Computed values

Calculations on Ag1 Ga1 Y2 (Amm2) with r2SCAN yield a formation energy of -0.52 eV atom⁻¹.

With PET-OMAD-S (machine-learned potential), we obtain for Ge5 Se5 Sn1 Te1 (P3m1) (at 1 GPa) a wavenumber of the lowest-lying optical phonon at the Brillouin zone centre (negative if imaginary) of 33.84 cm-1.